Relaxed structures from a DFT study of V at the Σ3 (112)[1-10] symmetric tilt grain boundary in fcc Cu

They can include metastable forms and reference structures, such as a clean host or a free molecule. Learned potentials proposed many of the starting structures, and made any amorphous part.

A periodic cell (Cu231V, net moment 2.6 μB), relaxed in r2SCAN with the first 20 atoms held:
232
Lattice="5.0567 6.1932 0 -5.0567 6.1932 0 0 0 42.5377" pbc="T T T"
Cu 0 0.061 0.922
Cu -1.264 4.151 0.874
Cu 1.264 4.15 0.874
Cu -2.528 6.254 0.922
Cu 0 6.254 0.922
Cu 2.528 6.254 0.922
Cu -1.264 10.344 0.874
Cu 1.264 10.344 0.874
Cu -2.529 3.63 40.982
Cu 0 3.63 40.982
Cu 2.529 3.63 40.982
Cu 0 9.823 40.982
Cu -3.793 5.758 41.424
Cu -1.264 5.758 41.424
Cu 1.264 5.758 41.424
Cu 3.793 5.758 41.424
Cu -1.264 1.926 42.401
Cu 1.264 1.926 42.401
Cu -1.264 8.119 42.401
Cu 1.264 8.119 42.401
Cu 0.001 2.334 2.023
Cu -2.527 8.528 2.023
Cu 0.002 8.528 2.023
Cu 2.53 8.528 2.023
Cu -3.791 6.596 2.962
Cu -1.262 6.596 2.962
Cu 1.266 6.596 2.961
Cu 3.795 6.596 2.961
Cu -2.525 4.511 3.223
Cu 0.003 4.511 3.224
Cu 2.532 4.511 3.224
Cu 0.003 10.704 3.224
Cu -1.261 2.562 4.206
Cu 1.267 2.562 4.206
Cu -1.261 8.755 4.206
Cu 1.267 8.755 4.206
Cu 0.002 0.524 5.033
Cu -2.527 6.717 5.033
Cu 0.002 6.717 5.033
Cu 2.53 6.717 5.032
Cu -3.791 4.653 5.542
Cu -1.263 4.653 5.542
Cu 1.265 4.653 5.543
Cu 3.794 4.653 5.543
Cu 0.001 2.627 6.392
Cu -2.527 8.82 6.392
Cu 0.001 8.82 6.393
Cu 2.529 8.82 6.392
Cu -3.793 6.755 7.157
Cu -1.265 6.755 7.157
Cu 1.265 6.755 7.156
Cu 3.792 6.755 7.156
Cu -2.53 4.697 7.791
Cu -0.002 4.697 7.792
Cu 2.526 4.697 7.792
Cu -0.001 10.89 7.792
Cu -1.266 2.648 8.578
Cu 1.262 2.648 8.578
Cu -1.266 8.842 8.578
Cu 1.262 8.842 8.578
Cu -0.004 0.585 9.316
Cu -2.531 6.778 9.317
Cu -0.002 6.778 9.315
Cu 2.526 6.779 9.318
Cu -3.796 4.721 10.005
Cu -1.269 4.721 10.004
Cu 1.26 4.721 10.004
Cu 3.789 4.721 10.005
Cu -0.004 2.666 10.764
Cu -2.533 8.86 10.765
Cu -0.004 8.859 10.764
Cu 2.524 8.86 10.765
Cu -3.8 6.8 11.492
Cu -1.268 6.8 11.492
Cu 1.259 6.8 11.495
Cu 3.788 6.8 11.495
Cu -2.535 4.741 12.2
Cu -0.006 4.739 12.198
Cu 2.522 4.741 12.198
Cu -0.006 10.933 12.198
Cu -1.27 2.684 12.958
Cu 1.258 2.684 12.959
Cu -1.271 8.877 12.959
Cu 1.257 8.877 12.958
Cu -0.008 0.625 13.677
Cu -2.536 6.819 13.668
Cu -0.007 6.818 13.677
Cu 2.521 6.82 13.677
Cu -3.802 4.758 14.384
Cu -1.271 4.758 14.384
Cu 1.256 4.758 14.384
Cu 3.784 4.759 14.384
Cu -0.009 2.7 15.163
Cu -2.537 8.896 15.164
Cu -0.008 8.893 15.163
Cu 2.52 8.895 15.162
Cu -3.797 6.842 15.849
Cu -1.278 6.842 15.849
Cu 1.256 6.842 15.857
Cu 3.782 6.842 15.858
Cu -2.538 4.774 16.556
Cu -0.01 4.774 16.557
Cu 2.518 4.777 16.56
Cu -0.01 10.967 16.557
Cu -1.277 2.721 17.392
Cu 1.253 2.725 17.39
Cu -1.275 8.919 17.39
Cu 1.254 8.915 17.392
Cu -0.002 0.671 18.006
Cu -2.54 6.87 18.02
Cu -0.022 6.865 18.005
Cu 2.517 6.87 18.027
Cu -3.8 4.794 18.716
Cu -1.28 4.795 18.716
Cu 1.25 4.795 18.718
Cu 3.783 4.795 18.718
Cu -0.016 2.774 19.678
Cu -2.541 8.975 19.686
Cu -0.01 8.969 19.678
Cu 2.516 8.965 19.711
Cu 1.227 6.83 20.134
Cu 3.805 6.829 20.135
Cu -3.795 6.844 20.151
Cu -1.285 6.844 20.151
Cu -1.282 4.533 21.106
Cu 1.237 4.489 21.108
Cu -1.266 10.682 21.108
Cu 1.253 10.725 21.106
Cu -1.245 2.31 22.038
Cu 1.216 8.502 22.039
Cu 1.262 2.268 22.072
Cu -1.292 8.462 22.071
Cu 0.002 0.172 22.243
Cu -2.542 6.355 22.248
Cu -0.03 6.366 22.243
V 2.516 6.372 22.253
Cu 2.513 4.034 23.3
Cu -2.544 4.055 23.269
Cu -0.001 4.078 23.277
Cu -0.03 10.271 23.277
Cu -3.809 5.944 24.294
Cu -1.278 5.944 24.294
Cu 1.241 5.947 24.34
Cu 3.786 5.945 24.342
Cu -0.02 1.854 24.384
Cu -2.545 8.025 24.437
Cu -0.012 8.048 24.383
Cu 2.512 8.055 24.402
Cu -1.278 3.747 25.465
Cu 1.243 3.734 25.476
Cu -1.275 9.927 25.477
Cu 1.246 9.94 25.465
Cu -2.544 5.745 26.347
Cu -0.029 5.742 26.372
Cu 2.513 5.736 26.371
Cu -0.001 11.935 26.373
Cu -1.279 1.626 26.759
Cu 1.249 1.626 26.768
Cu -1.278 7.819 26.769
Cu 1.25 7.819 26.759
Cu -2.543 3.634 27.659
Cu -0.016 3.632 27.665
Cu 2.514 3.633 27.671
Cu -0.013 9.825 27.665
Cu -3.798 5.707 28.463
Cu -1.286 5.707 28.462
Cu 1.248 5.706 28.459
Cu 3.783 5.706 28.459
Cu -0.011 1.579 29.05
Cu -0.013 7.772 29.049
Cu 2.517 7.769 29.046
Cu -2.54 7.773 29.052
Cu -1.277 3.629 29.854
Cu 1.252 3.629 29.859
Cu -1.275 9.822 29.859
Cu 1.253 9.822 29.854
Cu -2.539 5.704 30.614
Cu -0.012 5.704 30.605
Cu 2.518 5.702 30.605
Cu -0.009 11.897 30.605
Cu -1.273 1.574 31.276
Cu 1.255 1.575 31.28
Cu -1.273 7.768 31.28
Cu 1.255 7.768 31.276
Cu -2.537 3.637 32.044
Cu -0.01 3.636 32.046
Cu 2.519 3.636 32.048
Cu -0.008 9.83 32.046
Cu -3.802 5.705 32.782
Cu -1.271 5.705 32.782
Cu 1.256 5.705 32.778
Cu 3.785 5.705 32.778
Cu -0.007 1.579 33.48
Cu -2.535 7.772 33.482
Cu -0.006 7.772 33.48
Cu 2.522 7.772 33.48
Cu -1.271 3.644 34.242
Cu 1.258 3.643 34.241
Cu -1.27 9.836 34.241
Cu 1.259 9.837 34.241
Cu -2.534 5.71 34.961
Cu -0.004 5.71 34.962
Cu 2.523 5.71 34.96
Cu -0.006 11.903 34.962
Cu -1.268 1.586 35.671
Cu 1.26 1.586 35.671
Cu -1.268 7.779 35.671
Cu 1.26 7.779 35.671
Cu -2.532 3.651 36.448
Cu -0.004 3.651 36.448
Cu 2.525 3.651 36.447
Cu -0.003 9.844 36.448
Cu -3.795 5.712 37.14
Cu -1.267 5.712 37.14
Cu 1.262 5.712 37.141
Cu 3.789 5.712 37.141
Cu -0.002 1.593 37.849
Cu -2.53 7.786 37.849
Cu -0.002 7.786 37.849
Cu 2.527 7.786 37.848
Cu -1.265 3.657 38.676
Cu 1.263 3.657 38.675
Cu -1.265 9.851 38.675
Cu 1.263 9.851 38.675
Cu -2.529 5.711 39.305
Cu -0.001 5.711 39.305
Cu 2.528 5.711 39.306
Cu 0 11.904 39.305
Cu -1.264 1.601 40.011
Cu 1.265 1.602 40.012
Cu -1.264 7.795 40.012
Cu 1.265 7.795 40.011

A slab (Cu231V, net moment 2.7 μB), relaxed in r2SCAN with the first 20 atoms held:
232
Lattice="5.0567 6.1932 0 -5.0567 6.1932 0 0 0 54.39" pbc="T T F"
Cu -2.526 3.67 26.237
Cu 0.003 3.67 26.237
Cu 2.531 3.67 26.237
Cu 0.003 9.863 26.237
Cu -3.79 5.796 26.675
Cu -1.262 5.796 26.675
Cu 1.267 5.796 26.675
Cu 3.795 5.796 26.675
Cu -1.262 1.969 27.656
Cu 1.267 1.969 27.656
Cu -1.262 8.162 27.656
Cu 1.267 8.162 27.656
Cu 0.003 0.103 28.703
Cu -1.262 4.193 28.675
Cu 1.267 4.193 28.675
Cu -2.526 6.297 28.703
Cu 0.003 6.297 28.703
Cu 2.531 6.297 28.703
Cu -1.262 10.386 28.675
Cu 1.267 10.386 28.675
Cu -1.275 3.771 6.472
Cu 1.254 3.771 6.472
Cu -1.275 9.964 6.472
Cu 1.254 9.964 6.472
Cu -2.539 5.798 7.1
Cu -0.011 5.798 7.1
Cu 2.518 5.798 7.1
Cu -0.011 11.991 7.1
Cu -1.275 1.648 7.755
Cu 1.253 1.648 7.755
Cu -1.276 7.841 7.755
Cu 1.253 7.841 7.755
Cu -2.54 3.7 8.555
Cu -0.011 3.7 8.555
Cu 2.517 3.7 8.555
Cu -0.011 9.893 8.555
Cu -3.803 5.8 9.267
Cu -1.275 5.8 9.267
Cu 1.253 5.8 9.267
Cu 3.782 5.8 9.267
Cu -0.01 1.663 9.986
Cu -2.538 7.857 9.986
Cu -0.01 7.857 9.986
Cu 2.518 7.857 9.986
Cu -1.273 3.733 10.724
Cu 1.255 3.733 10.724
Cu -1.273 9.926 10.724
Cu 1.255 9.926 10.724
Cu -2.536 5.797 11.454
Cu -0.008 5.797 11.454
Cu 2.521 5.797 11.454
Cu -0.008 11.99 11.454
Cu -1.272 1.667 12.179
Cu 1.257 1.667 12.179
Cu -1.272 7.86 12.179
Cu 1.257 7.86 12.179
Cu -2.536 3.73 12.913
Cu -0.008 3.73 12.913
Cu 2.521 3.73 12.913
Cu -0.008 9.923 12.913
Cu -3.799 5.795 13.645
Cu -1.271 5.795 13.645
Cu 1.257 5.795 13.645
Cu 3.786 5.795 13.645
Cu -0.006 1.664 14.372
Cu -2.534 7.858 14.372
Cu -0.006 7.858 14.372
Cu 2.523 7.858 14.372
Cu -1.269 3.727 15.102
Cu 1.259 3.727 15.102
Cu -1.269 9.921 15.102
Cu 1.26 9.921 15.102
Cu -2.532 5.79 15.833
Cu -0.004 5.79 15.833
Cu 2.524 5.79 15.833
Cu -0.004 11.984 15.833
Cu -1.268 1.661 16.56
Cu 1.261 1.661 16.56
Cu -1.268 7.854 16.56
Cu 1.26 7.854 16.56
Cu -2.532 3.724 17.296
Cu -0.003 3.724 17.296
Cu 2.525 3.724 17.296
Cu -0.003 9.917 17.296
Cu -3.795 5.786 18.023
Cu -1.267 5.786 18.023
Cu 1.262 5.786 18.023
Cu 3.79 5.786 18.023
Cu -0.001 1.658 18.746
Cu -2.53 7.851 18.746
Cu -0.001 7.851 18.746
Cu 2.527 7.851 18.746
Cu -1.265 3.721 19.495
Cu 1.264 3.721 19.495
Cu -1.265 9.914 19.495
Cu 1.263 9.914 19.495
Cu -2.529 5.782 20.211
Cu -0.001 5.782 20.211
Cu 2.528 5.782 20.21
Cu 0 11.975 20.211
Cu -1.264 1.655 20.929
Cu 1.264 1.655 20.929
Cu -1.264 7.848 20.929
Cu 1.264 7.848 20.929
Cu -2.528 3.716 21.702
Cu 0.001 3.716 21.702
Cu 2.529 3.716 21.702
Cu 0.001 9.909 21.702
Cu -3.791 5.773 22.392
Cu -1.263 5.773 22.392
Cu 1.266 5.773 22.392
Cu 3.794 5.773 22.392
Cu 0.002 1.651 23.104
Cu -2.526 7.845 23.105
Cu 0.002 7.845 23.104
Cu 2.531 7.845 23.104
Cu -1.262 3.711 23.931
Cu 1.267 3.711 23.931
Cu -1.262 9.904 23.931
Cu 1.267 9.904 23.931
Cu -2.525 5.762 24.556
Cu 0.003 5.762 24.555
Cu 2.531 5.763 24.555
Cu 0.003 11.956 24.555
Cu -1.26 1.648 25.266
Cu 1.268 1.648 25.266
Cu -1.26 7.841 25.266
Cu 1.269 7.841 25.266
Cu 0.004 2.363 29.819
Cu -2.524 8.556 29.82
Cu 0.004 8.556 29.819
Cu 2.533 8.556 29.818
Cu -3.788 6.604 30.742
Cu -1.26 6.604 30.741
Cu 1.268 6.604 30.742
Cu 3.797 6.604 30.742
Cu -2.523 4.521 31.044
Cu 0.006 4.521 31.043
Cu 2.534 4.52 31.044
Cu 0.005 10.714 31.042
Cu -1.26 2.55 32.006
Cu 1.269 2.55 32.006
Cu -1.259 8.744 32.006
Cu 1.27 8.743 32.006
Cu 0.004 0.494 32.818
Cu -2.524 6.688 32.82
Cu 0.003 6.687 32.819
Cu 2.532 6.687 32.82
Cu -1.26 4.624 33.358
Cu 1.268 4.624 33.361
Cu -1.262 10.818 33.36
Cu 1.266 10.817 33.358
Cu 0.002 2.587 34.194
Cu -2.525 8.78 34.194
Cu 0.004 8.78 34.194
Cu 2.531 8.779 34.195
Cu 1.265 6.708 34.949
Cu 3.796 6.708 34.949
Cu -3.791 6.708 34.951
Cu -1.262 6.709 34.951
Cu -2.528 4.647 35.6
Cu 0.001 4.647 35.604
Cu 2.529 4.648 35.605
Cu 0.001 10.84 35.604
Cu -1.264 2.592 36.381
Cu 1.264 2.593 36.38
Cu -1.264 8.786 36.38
Cu 1.265 8.785 36.382
Cu -0.001 0.525 37.118
Cu -2.529 6.716 37.117
Cu -0.002 6.718 37.118
Cu 2.527 6.717 37.111
Cu -3.795 4.657 37.815
Cu -1.267 4.657 37.815
Cu 1.262 4.657 37.818
Cu 3.79 4.657 37.818
Cu -0.001 2.597 38.568
Cu -2.53 8.789 38.565
Cu -0.003 8.79 38.568
Cu 2.526 8.79 38.566
Cu -3.796 6.726 39.299
Cu -1.266 6.726 39.299
Cu 1.266 6.725 39.292
Cu 3.785 6.725 39.292
Cu -2.532 4.663 40.014
Cu -0.003 4.663 40.017
Cu 2.524 4.659 40.019
Cu -0.005 10.857 40.017
Cu -1.269 2.602 40.751
Cu 1.261 2.602 40.759
Cu -1.271 8.796 40.759
Cu 1.26 8.796 40.751
Cu -0.014 0.539 41.474
Cu -2.534 6.729 41.481
Cu 0.003 6.732 41.474
Cu 2.523 6.722 41.481
Cu -3.798 4.667 42.209
Cu -1.272 4.667 42.209
Cu 1.255 4.667 42.221
Cu 3.789 4.668 42.22
Cu -0.013 2.609 42.945
Cu -0.001 8.802 42.944
Cu 2.522 8.786 42.934
Cu -2.535 8.8 42.953
Cu -3.808 6.737 43.658
Cu -1.263 6.737 43.658
Cu 1.26 6.73 43.675
Cu 3.783 6.73 43.675
Cu -2.537 4.644 44.402
Cu -0.026 4.676 44.416
Cu 2.52 4.663 44.413
Cu 0.009 10.868 44.416
Cu -1.275 2.595 45.137
Cu 1.241 2.626 45.131
Cu -1.257 8.82 45.131
Cu 1.259 8.789 45.136
Cu 2.521 6.686 45.845
Cu -0.028 0.489 45.864
V -2.535 6.71 45.904
Cu 0.013 6.682 45.863
Cu -1.26 4.605 46.675
Cu 1.26 4.628 46.653
Cu -1.277 10.821 46.652
Cu 1.244 10.798 46.675
Cu 0.007 2.551 47.305
Cu -0.022 8.745 47.304
Cu 2.521 8.771 47.314
Cu -2.536 8.795 47.37
Cu 1.275 6.738 47.94
Cu 3.767 6.736 47.94
Cu -3.801 6.723 48.019
Cu -1.269 6.723 48.019

A slab (Cu231V, net moment 2.8 μB), relaxed in r2SCAN with the first 20 atoms held:
232
Lattice="5.0567 6.1932 0 -5.0567 6.1932 0 0 0 54.39" pbc="T T F"
Cu -2.526 3.67 26.237
Cu 0.003 3.67 26.237
Cu 2.531 3.67 26.237
Cu 0.003 9.863 26.237
Cu -3.79 5.796 26.675
Cu -1.262 5.796 26.675
Cu 1.267 5.796 26.675
Cu 3.795 5.796 26.675
Cu -1.262 1.969 27.656
Cu 1.267 1.969 27.656
Cu -1.262 8.162 27.656
Cu 1.267 8.162 27.656
Cu 0.003 0.103 28.703
Cu -1.262 4.193 28.675
Cu 1.267 4.193 28.675
Cu -2.526 6.297 28.703
Cu 0.003 6.297 28.703
Cu 2.531 6.297 28.703
Cu -1.262 10.386 28.675
Cu 1.267 10.386 28.675
Cu -1.275 3.77 6.471
Cu 1.254 3.77 6.471
Cu -1.275 9.963 6.471
Cu 1.254 9.963 6.471
Cu -2.539 5.797 7.1
Cu -0.011 5.797 7.1
Cu 2.518 5.797 7.1
Cu -0.011 11.99 7.1
Cu -1.276 1.647 7.755
Cu 1.253 1.647 7.755
Cu -1.275 7.84 7.755
Cu 1.253 7.84 7.755
Cu -2.54 3.699 8.555
Cu -0.011 3.699 8.555
Cu 2.517 3.699 8.555
Cu -0.011 9.892 8.555
Cu -3.803 5.799 9.267
Cu -1.275 5.799 9.267
Cu 1.253 5.799 9.267
Cu 3.782 5.799 9.267
Cu -0.01 1.662 9.986
Cu -2.538 7.856 9.986
Cu -0.01 7.856 9.986
Cu 2.518 7.855 9.986
Cu -1.273 3.731 10.724
Cu 1.255 3.732 10.724
Cu -1.273 9.925 10.724
Cu 1.255 9.925 10.724
Cu -2.536 5.796 11.454
Cu -0.008 5.796 11.454
Cu 2.521 5.796 11.454
Cu -0.008 11.989 11.454
Cu -1.272 1.665 12.179
Cu 1.257 1.665 12.179
Cu -1.272 7.859 12.179
Cu 1.257 7.859 12.179
Cu -2.536 3.729 12.913
Cu -0.008 3.729 12.913
Cu 2.521 3.729 12.913
Cu -0.007 9.922 12.913
Cu -3.799 5.794 13.645
Cu -1.271 5.794 13.645
Cu 1.258 5.794 13.645
Cu 3.786 5.794 13.645
Cu -0.006 1.663 14.371
Cu -2.534 7.857 14.372
Cu -0.006 7.857 14.372
Cu 2.523 7.857 14.371
Cu -1.269 3.726 15.102
Cu 1.26 3.727 15.102
Cu -1.269 9.92 15.102
Cu 1.26 9.92 15.102
Cu -2.532 5.789 15.833
Cu -0.004 5.789 15.833
Cu 2.524 5.789 15.833
Cu -0.004 11.983 15.833
Cu -1.268 1.66 16.56
Cu 1.261 1.66 16.56
Cu -1.268 7.854 16.56
Cu 1.26 7.854 16.56
Cu -2.532 3.723 17.296
Cu -0.003 3.723 17.296
Cu 2.525 3.723 17.296
Cu -0.003 9.916 17.296
Cu -3.795 5.785 18.023
Cu -1.266 5.785 18.023
Cu 1.262 5.785 18.023
Cu 3.79 5.785 18.023
Cu -0.001 1.657 18.746
Cu -2.53 7.85 18.746
Cu -0.001 7.85 18.746
Cu 2.527 7.85 18.746
Cu -1.265 3.72 19.495
Cu 1.263 3.72 19.495
Cu -1.265 9.913 19.495
Cu 1.263 9.913 19.495
Cu -2.529 5.781 20.21
Cu 0 5.781 20.21
Cu 2.528 5.781 20.211
Cu 0 11.974 20.211
Cu -1.264 1.654 20.929
Cu 1.264 1.654 20.929
Cu -1.264 7.847 20.929
Cu 1.264 7.847 20.929
Cu -2.528 3.715 21.702
Cu 0.001 3.716 21.702
Cu 2.529 3.715 21.702
Cu 0.001 9.909 21.702
Cu -3.791 5.773 22.392
Cu -1.263 5.773 22.391
Cu 1.266 5.773 22.392
Cu 3.794 5.773 22.392
Cu 0.002 1.651 23.105
Cu -2.526 7.844 23.104
Cu 0.002 7.844 23.104
Cu 2.531 7.844 23.105
Cu -1.262 3.71 23.931
Cu 1.267 3.71 23.931
Cu -1.262 9.903 23.931
Cu 1.267 9.904 23.931
Cu -2.525 5.762 24.555
Cu 0.003 5.762 24.555
Cu 2.531 5.762 24.555
Cu 0.003 11.956 24.556
Cu -1.26 1.648 25.266
Cu 1.268 1.648 25.266
Cu -1.26 7.841 25.266
Cu 1.268 7.841 25.266
Cu 0.004 2.363 29.819
Cu -2.524 8.556 29.819
Cu 0.004 8.556 29.819
Cu 2.533 8.556 29.82
Cu -3.789 6.605 30.742
Cu -1.26 6.604 30.742
Cu 1.269 6.604 30.742
Cu 3.797 6.604 30.741
Cu -2.523 4.521 31.042
Cu 0.005 4.521 31.042
Cu 2.534 4.52 31.043
Cu 0.005 10.714 31.043
Cu -1.259 2.55 32.006
Cu 1.27 2.55 32.005
Cu -1.259 8.744 32.006
Cu 1.269 8.743 32.005
Cu 0.004 0.494 32.819
Cu -2.525 6.687 32.819
Cu 0.005 6.687 32.819
Cu 2.533 6.687 32.819
Cu -1.261 4.624 33.36
Cu 1.268 4.624 33.359
Cu -1.261 10.817 33.36
Cu 1.268 10.817 33.359
Cu 0.005 2.586 34.193
Cu -2.525 8.779 34.194
Cu 0.003 8.779 34.194
Cu 2.53 8.779 34.193
Cu -1.262 6.707 34.949
Cu -3.79 6.707 34.951
Cu 1.267 6.707 34.951
Cu 3.795 6.708 34.952
Cu -2.528 4.647 35.604
Cu 0.002 4.647 35.604
Cu 2.529 4.647 35.604
Cu 0.001 10.84 35.604
Cu -1.263 2.591 36.375
Cu 1.266 2.592 36.381
Cu -1.263 8.784 36.379
Cu 1.264 8.785 36.381
Cu 0 0.523 37.118
Cu -2.529 6.717 37.117
Cu -0.001 6.717 37.116
Cu 2.528 6.716 37.118
Cu -3.795 4.657 37.818
Cu -1.266 4.657 37.815
Cu 1.264 4.656 37.818
Cu 3.791 4.655 37.816
Cu -0.004 2.595 38.56
Cu -2.529 8.789 38.567
Cu -0.002 8.789 38.566
Cu 2.53 8.789 38.56
Cu -3.796 6.724 39.3
Cu -1.266 6.724 39.298
Cu 1.263 6.724 39.3
Cu 3.79 6.719 39.301
Cu -2.531 4.662 40.014
Cu -0.003 4.662 40.014
Cu 2.527 4.661 40.022
Cu -0.004 10.854 40.022
Cu -1.268 2.592 40.745
Cu 1.255 2.601 40.743
Cu 1.266 8.794 40.743
Cu -1.268 8.794 40.754
Cu -0.003 0.534 41.491
Cu -2.533 6.728 41.483
Cu -0.005 6.728 41.482
Cu 2.522 6.727 41.491
Cu -3.794 4.669 42.213
Cu -1.27 4.653 42.201
Cu 1.254 4.669 42.214
Cu 3.787 4.668 42.225
Cu -0.009 2.6 42.938
Cu -2.538 8.801 42.934
Cu 0 8.801 42.934
Cu 2.527 8.793 42.938
Cu -3.788 6.743 43.68
Cu -1.271 6.705 43.666
Cu 1.247 6.744 43.679
Cu 3.786 6.732 43.682
Cu -2.531 4.644 44.405
Cu -0.011 4.645 44.406
Cu 2.508 4.679 44.411
Cu 0.007 10.873 44.411
Cu -1.271 2.591 45.134
Cu 1.23 2.588 45.142
Cu 1.286 8.782 45.142
V -1.27 8.789 45.203
Cu -0.016 0.493 45.865
Cu -2.561 6.646 45.859
Cu 0.02 6.646 45.86
Cu 2.532 6.686 45.865
Cu 1.271 4.604 46.646
Cu 1.245 10.798 46.644
Cu -1.271 4.618 46.652
Cu 3.786 4.66 46.716
Cu -0.012 2.583 47.318
Cu 2.528 8.777 47.318
Cu -2.551 8.78 47.386
Cu 0.011 8.781 47.386
Cu -3.815 6.727 47.944
Cu -1.27 6.744 47.913
Cu 1.276 6.728 47.944
Cu 3.787 6.784 47.979
